First-principles data

* Cu2GaAlTe2S2 (space group C2, no. 5): strained cells' levels (r2SCAN, without spin-orbit coupling) electrons' deformation potential 4.2 eV
* LiNbO3-type ZnSnO3 (space group R3c), temperature: 300, bands: hse06, carriers: electrons, doping: 19: strained cells' levels (r2SCAN, without spin-orbit coupling) electrons' deformation potential 7.9 eV